r2SCAN meta-GGA predicts that Nb₂CAs MAX phase in No. 194 has an rms vibrational amplitude of niobium along a single axis at T = 0 K of 0.032 Å, an rms vibrational amplitude of carbon along a single axis at T = 0 K of 0.053 Å and an rms vibrational amplitude of arsenic along a single axis at T = 0 K of 0.035 Å. r2SCAN meta-GGA predicts that Ti₃Si₂ in No. 127 has an rms vibrational amplitude of titanium along a single axis at T = 0 K of 0.040 Å and an rms vibrational amplitude of silicon along a single axis at T = 0 K of 0.045 Å. r2SCAN meta-GGA predicts that orthorhombic TiNiSi has an rms vibrational amplitude of titanium along a single axis at T = 0 K of 0.040 Å, an rms vibrational amplitude of nickel along a single axis at T = 0 K of 0.039 Å and an rms vibrational amplitude of silicon along a single axis at T = 0 K of 0.044 Å. r2SCAN+rVV10 gives BaMgMnTe₃ in No. 63 an rms vibrational amplitude of barium along a single axis at T = 0 K of 0.044 Å, an rms vibrational amplitude of magnesium along a single axis at T = 0 K of 0.070 Å, an rms vibrational amplitude of manganese along a single axis at T = 0 K of 0.051 Å and an rms vibrational amplitude of tellurium along a single axis at T = 0 K of 0.042 Å.